Crystal & Symmetry & Case & Method & Result \\
\hline
Ba2SrIn2Sb4 & C2/m & - & r2SCAN+rVV10 & formation energy per atom -0.92 eV atom⁻¹ \\
GaSnCl3 & R-3 & Mössbauer hyperfine parameters of 119Sn & r2SCAN+rVV10 & isomer shift at Sn nuclei (CaSnO3 or SnO2 standard) 3.77 mm/s; quadrupole splitting ΔE_Q of Sn 1.16 mm/s; EFG tensor eigenvalue V_zz for Sn -14.0 ×10²¹ V/m²; Sn quadrupolar asymmetry parameter η_Q 0.00 \\
YCrOSe2 & C2/m & - & r2SCAN meta-GGA & EFG tensor eigenvalue V_zz for Y 9.53 ×10²¹ V/m²; Y quadrupolar asymmetry parameter η_Q 0.18; EFG tensor eigenvalue V_zz for O 3.44 ×10²¹ V/m²; O quadrupolar asymmetry parameter η_Q 0.07; O quadrupolar coupling constant C_Q (absolute value) 2.13 MHz; highest NQR transition frequency for O 0.638 MHz \\
Fe4Ga & I4/m & - & r2SCAN meta-GGA & Fe 3d PDOS per atom integrated over occupied states 6.8; mean energy of the filled iron 3d states measured from the Fermi level -2.63 eV; Ga 4s PDOS per atom integrated over occupied states 1.3; mean energy of the filled gallium 4s states measured from the Fermi level -7.78 eV; Ga 4p PDOS per atom integrated over occupied states 2.9; mean energy of the filled gallium 4p states measured from the Fermi level -3.96 eV \\
FrVOCl4 & C2 & - & r2SCAN+U+rVV10 & conduction-band effective mass 6.00 m0 \\
MnGaIO6 & P-31c & - & r2SCAN meta-GGA & effective mass of holes in the a–b plane 15 m0; effective mass of holes in the c direction 48 m0 \\
SiPN3 & P21 & - & r2SCAN meta-GGA & conduction-band effective mass 0.66 m0 \\
HfRhIr2 & P4/mmm & - & r2SCAN meta-GGA & density of states at the Fermi level 0.68 per eV per atom \\
La2Mg4FeCu & Amm2 & - & r2SCAN meta-GGA & Cu 3d PDOS per atom integrated over occupied states 9.8; mean energy of the filled copper 3d states measured from the Fermi level -3.26 eV \\
Sr2CuAuAs2 & P-6m2 & - & r2SCAN meta-GGA & Fermi-level DOS including spin-orbit effects 0.016 per eV per atom \\
Ba2LaPt & P4/nmm & - & r2SCAN meta-GGA & number of interstitial electrons per formula unit 0.05 \\
Sc2Pd9Au & P4/mmm & - & r2SCAN meta-GGA & atomic volume 15.7 Å³/atom \\